Computed values

* polar orthorhombic (Pca21) HfO2 with Sr on 3.12% of the cation sites and compensating vacancies on 1.56% of the O sites, (001) film at -2% biaxial strain, one quasi-random Hf31SrO63 cell: r2SCAN+rVV10 volume per cation 32.46 Å^3, mean polar off-site displacement of the anion sublattice from fluorite 0.297 Å, average in-plane stress (positive = tensile, negative = compressive) -9.9 GPa
* clean MgO(100) surface with an adsorbed Au_4 cluster, most favorable adsorption geometry found, cluster unreacted with the surface: r2SCAN+rVV10 (remark: this method missed its lab check; the program warned about an electronic state) adatom detachment energy (one atom, final state an isolated adatom) 1.93 eV
* Zn adatom on bare TiN(100): rev-vdW-DF2 (remark: the same calculation in r2SCAN+rVV10 missed its lab check on barriers; the program warned about an electronic state) surface migration energy by the hopping mechanism, easiest direction 0.028 eV
* dissociative electron attachment to gas-phase C$_2$H$_5$I giving CH$_2$ICH$_2$⁻ (a weakly bound complex of fragments) + H, parent molecule: iodoethane: CCSD(T)//ωB97X-D3(BJ) (remark: not checked against measurements) minimum energy thermochemically required for the reaction at 0 K 0.72 eV
* Ru(0001), with a quarter layer of O in hcp hollows (2×2), surface Ru atom (bonded to 9 Ru, and to O of the adsorbate; 1.2 Å below the adsorbate-free surface's top heavy atom) beside intact adsorbed BuOH, coverage 0.99 per nm²: r2SCAN ΔSCF on r2SCAN+rVV10 geometries (remark: its lab check passed, but had no case like this) BE(Ru 3d5/2) relative to the Fermi edge with single-line experimental calibration 279.69 eV, E$_B$(Ru 3d5/2) − E$_B$(substrate Ru 3d5/2) -0.31 eV, initial-state component of the Ru 3d5/2 binding energy shift with respect to the substrate line -0.26 eV, final-state component of the Ru 3d5/2 CLS (referenced to the substrate line) -0.05 eV
* amorphous indium gallium zinc oxide with an atomic ratio of In:Ga:Zn = 2:2:1, O atom (bonded to 1 In and 2 Ga at 1.82 to 2.25 Å), pristine, quenched model 4: LAK on r2SCAN geometries (remark: such values missed their lab check; a learned potential made the glass) ¹⁷O QCC (C_Q) 5.57 MHz
* hafnon (HfSiO$_4$), point defect Vac$_{O}$, most favourable atomic arrangement for each defect charge: DD-r2SCAN (remark: not checked against measurements) trace of the relaxation volume tensor for q = +2, E$_F$ at the VBM 2.0 Å^3, relaxation volume of the defect with charge +2, electron chemical potential at the CBM 9.8 Å^3, change in formation energy per unit tensile biaxial strain in the (001) plane for charge state +2 with the Fermi level at the valence band maximum -50 meV/%, strain derivative of the defect formation energy for uniaxial stress along [100] (tensile strain positive), charge state +2, E$_F$ at the VBM, minimum over defect orientations -114 meV/%, max ∂E$_{form}$/∂ε for [100] uniaxial stress, tension positive, maximum taken over orientations, charge state q = +2, ε$_F$ = VBM 66 meV/%
* gas-phase dissociative ionization e⁻ + BHMeCl → BHMe + Cl⁺ + 2 e⁻: ωB97M-V//ωB97X-D3(BJ) (remark: not checked against measurements) minimum energy thermochemically required for the reaction at 0 K 18.41 eV
* amorphous indium gallium zinc oxide with an atomic ratio of In:Ga:Zn = 3:1:1, Zn atom (bonded to 4 O; 2.80 Å from the defect) at interstitial H (charge -1; as a hydroxyl; nearest metals Ga at 2.4 Å, Zn at 2.7 Å, Ga at 2.8 Å, Zn at 2.8 Å and Zn at 3.0 Å): HSE06 on r2SCAN geometries (remark: such values missed their lab check; a learned potential made the glass; it may ionize in a larger cell; metals trap two of the electrons, and in HSE06 such forms are almost never as stable as charge +1; includes a lasting rearrangement of the glass) ⁶⁷Zn quadrupole coupling constant (C_Q) -27.3 MHz
* first intermediate in the aqueous cleavage of the Ge-Ge bond of Ge(SiH3)2(OH)-GeH3 (a cluster model of SiGe) by water, 3 further explicit waters, in pure water, associative path; at this point: adduct: B3LYP-D4/C-PCM germanium–germanium separation along the bond to the leaving group 2.627 Å
* fluorite-type PtIn$_2$, structure optimized with r2SCAN: HSE06 + Boltzmann transport with a constant mean free path (remark: the same calculation in r2SCAN missed its lab check) single-band carrier concentration at 295 K from the absolute value of the mean R$_H$ 9.61 ×10²² cm⁻³, Hall mobility at 295 K normalized to a 1 nm mean free path 0.689 cm²/(V s)
* clean copper (111) surface, reaction 2 C6H5S* → (C6H5S)2 at a full inhibitor layer of benzenethiol (bound by PhSH → C6H5S* + ½ H2; 5.4 per nm²), 1.48 nm² supercell: transition-state theory on optB88-vdW//r2SCAN+rVV10 (remark: r2SCAN+rVV10 missed its lab check on layers' densities and losses; from a constrained structure, not a true saddle; with estimated vibrations) Arrhenius E$_a$ of the forward reaction at 250 °C 1.61 eV, 250 °C rate constant in the forward direction, as log10(k/s⁻¹) -2.0
* α-cristobalite SiO$_2$(101) surface with a single-silanol density of 4.9 nm⁻², reaction Sn-O-H* + Hf(NMe2)4 → Sn-O-Hf(NMe2)3* + HNMe2 (next cycle's ligand exchange; following O-H* + SnCl4 → O-SnCl3* + HCl and then O-SnCl3* + H2O → O-SnCl2(OH)* + HCl and then O-SnCl2(OH)* + H2O → O-SnCl(OH)2* + HCl and then O-SnCl(OH)2* + H2O → O-Sn(OH)3* + HCl; the grafted Sn is bonded to one O and one OH of the surface), 1.63 nm² surface cell: transition-state theory on HSE06-D3(BJ)//r2SCAN+rVV10 (remark: r2SCAN+rVV10 missed its lab check on barriers; a lower path may exist; other bonds change too; the products lie above the transition state) log10(k/s⁻¹) from the adsorbed state at 100 °C 9.6, log10(k/s⁻¹) from the adsorbed state at 200 °C 10.3, log10(k/s⁻¹) from the adsorbed state at 300 °C 10.8, log10(k/s⁻¹) from the adsorbed state at 400 °C 11.1
* gaseous ScCl3(OH2)⁺, doublet, cation of: aquatrichloroscandium: ωB97X-D3(BJ) center-to-ligand d$_{min}$(Sc–Cl) 2.216 Å, longest Sc(center)–Cl(ligand) distance 2.365 Å, distance between Sc and O 2.136 Å, smallest Cl–Sc–Cl bond angle 68 degrees, maximum bond angle θ(Cl-Sc-Cl) 126 degrees, smallest angle between Sc–Cl and Sc–O bonds at the same Sc atom 105 degrees
* tetragonal (P42/nmc) HfO2 with La on 9.38% of the cation sites and P on 9.38% of the cation sites, stress-free, one quasi-random Hf26La3P3O64 cell: r2SCAN+rVV10 (remark: the tetragonal cell is distorted, and is tetragonal only on average) volume per cation 34.22 Å^3
* sinoite (Si$_2$ON$_2$), point defect Ti$_{i}$: DD-RSH-CAM (remark: a lower state may be missing; a further charge may be stable; this method missed its lab check) maximum stable charge state, q$_{max}$ 3 e
* H-capped silicon (100)-(2×1) surface, one H on each atom of the dimers, SiCl4 adsorbed, 1.18 nm² supercell: transition-state theory on HSE06-D3(BJ)//r2SCAN+rVV10 (remark: not checked against measurements) log10(k$_{des}$/s⁻¹) for molecular desorption at 150 °C 11.5, log10(k$_{des}$/s⁻¹) for molecular desorption at 250 °C 12.3, log10(k$_{des}$/s⁻¹) for molecular desorption at 350 °C 12.8, log10(k$_{des}$/s⁻¹) for molecular desorption at 450 °C 13.2
* 3R-MoS$_2$ (#160), point defect H$_{S}$, Wyckoff 3a site, 3-fold coordinated by Mo, mean neighbour distance 2.40 Å: HSE06 (remark: a charge may not be stable; this method missed its lab check) (+/0) defect level above the top of the valence band 0.11 eV, (+/0) defect level below the bottom of the conduction band 1.22 eV
* the gas-phase ion-pair formation e⁻ + FeCl(CO) → Fe(CO)⁺ + Cl⁻ + e⁻: r2SCAN-D4//ωB97X-D3(BJ) (remark: not checked against measurements) minimum energy thermochemically required for the reaction at 0 K 8.34 eV
* am-InGaZnO$_4$, H atom (neighbours Zn at 1.65 Å (which has 3 O), Zn at 1.82 Å (3 O); nearest O at 2.68 and 2.74 Å) at an O vacancy holding one H (charge 0; as H on metal; the missing O was bonded to 1 In and 3 Zn; nearest metals Zn at 1.7 Å, Zn at 1.9 Å, Zn at 2.6 Å, In at 2.7 Å and Ga at 3.2 Å): r2SCAN (remark: a learned potential made the glass; this form is never the stable one in HSE06) s contribution to the local spin moment in the PAW sphere 0.001 electrons
* LaPt2Ge2 (P21/c), r2SCAN structure, axes b < c < a: r2SCAN ρλ (constant λ, from direction-averaged σ) 20.9 ×10⁻¹⁶ Ω m²
* Ti(OEt)4 adsorbed on bare C54-TiSi2(001), coverage 0.64 per nm², intact: r2SCAN+rVV10 (remark: the thin slab distorts; the surface is metastable, as it has a lower form) shortest Ti-Si bond length between adsorbate and surface 2.62 Å, shortest H-Ti bond length between adsorbate and surface 2.19 Å, shortest O-Ti bond length between adsorbate and surface 1.94 Å, largest Ti-O bond length change, adsorbed minus free molecule 0.284 Å, largest C-O bond length change, adsorbed minus free molecule 0.023 Å, largest C-H bond length change, adsorbed minus free molecule 0.016 Å
* gas-phase dissociation ReO(OMe)⁻ → ReO + OCH3⁻: ωB97M-V//ωB97X-D3(BJ) (remark: not checked against measurements; a ground state's spin is unsure; lacks the spin-orbit correction) energy change on dissociation at 0 K 4.66 eV
* cubic Ta (#229), surface step with line direction [001] on the (110) plane, unreconstructed monolayer-high step modeled by a (210) vicinal slab with 7.0 Å terraces, at the Ta site having 8 neighbors within a radius of 3.41 Å: PBEsol outward displacement from the bulk position normal to the vicinal surface -0.28 Å, average bond length change relative to bulk -3.6 %, occupied d-band center relative to the Fermi level -1.57 eV
* two-atom system of uncharged Li and Hf in free space, lowest state found, E(AB) − E(A) − E(B): scalar-relativistic ωB97M-V (remark: not checked against measurements; lacks spin-orbit coupling, which matters here) pair interaction energy at an interatomic distance of 0.7 Å 121.9 eV, pair interaction energy at an interatomic distance of 0.8 Å 76.80 eV, pair interaction energy at an interatomic distance of 0.9 Å 49.23 eV, pair interaction energy at an interatomic distance of 1 Å 31.75 eV, pair interaction energy at an interatomic distance of 1.1 Å 20.60 eV, pair interaction energy at an interatomic distance of 1.2 Å 13.53 eV
* adsorbate-free Ir(111), C atom (bonded to 3 H and Pt; C-Pt 2.05 Å) of intact adsorbed Pt(MeCp)Me3, coverage 0.98 × 10¹⁴ cm⁻²: r2SCAN+rVV10 r(C-H) 1.09 Å, height relative to the topmost heavy atom of the surface before adsorption 5.4 Å
* hexagonal AlN (#186), N primary knock-on atom (PKA), wurtzite, PKA bonded to 4 Al, 192-atom supercell at 0 K, recoil direction [-1 0.57 0.43 0.55], 33° from the direction to a bonded neighbor, impact parameter 1.0 Å with the Al atom 1.6 Å ahead, single trajectory at a PKA energy of 20.6 eV: r2SCAN molecular dynamics primary knock-on atom (PKA) kinetic energy E$_k$ at a simulation time of 292.05 fs 0.04 eV
* H-covered Ge(111) with one adatom bound to each topmost Ge, etch step (*Ge)SiHF2 + H2O(g) → *GeH + SiHF2(OH)(g) (H2O breaking the last Si-Ge back bond), 1.25 nm² surface cell: HSE06-D3(BJ)//r2SCAN+rVV10 (remark: not checked against measurements) E$_{ads}$ = E(surface + reactant) − E(surface) − E(reactant) -0.21 eV, reaction energy from separated reactants to separated products -0.69 eV, reaction energy before product desorption (relative to isolated reactants) -0.92 eV, energy required to desorb the volatile reaction product 0.24 eV
* two-atom system of uncharged Pd and Sn in free space, lowest electronic state found, unrestricted calculation: scalar-relativistic r2SCAN twice the total spin projection (2S_z) at 0.35 Å 4, twice the total spin projection (2S_z) at 0.4 Å 4, twice the total spin projection (2S_z) at 0.45 Å 2, twice the total spin projection (2S_z) at 0.5 Å 6, twice the total spin projection (2S_z) at 0.7 Å 2, twice the total spin projection (2S_z) at 0.8 Å 2
* cubic rocksalt (B1) AlN with magnesium and vanadium substituting 4.17% and 2.08% of the cations, respectively, fully relaxed, single Al$_{45}$Mg$_2$VN$_{48}$ SQS: r2SCAN (remark: the same calculation in r2SCAN+rVV10 missed its lab check) energy referenced to the wurtzite polymorph 311.6 meV per formula unit
* hydrogenated amorphous silicon carbonitride (SiCN:H) with 39% H (modelled as Si36N22C28H54), reaction Si-CH3 + H2S → Si-SH + CH4 of one molecule with one Si-CH3 bond, at one 1.86 Å bond picked as typical, with the attacked Si bonded to 2 N and 2 C, and the leaving C to 3 H and 1 Si at angles of 110°, 111° and 112° to the bond: r2SCAN on r2SCAN+rVV10 geometries (remark: not checked against measurements; the glass is a bond-switching model) energy of the pre-reaction complex relative to the gas-phase molecule and the bare glass 0.09 eV
* am-In$_2$O$_3$, O atom (bonded to 3 In; 3.46 Å from the defect) at an O vacancy holding two H (charge 0; as two H on metals; the missing O was bonded to 4 In; nearest metals In at 2.0 Å, In at 2.1 Å, In at 2.9 Å, In at 3.2 Å and In at 3.6 Å): r2SCAN (remark: such values missed their lab check; a learned potential made the glass; the structure isn't a minimum in HSE06) ¹⁷O QCC (C_Q) 4.31 MHz, η$_Q$ 0.34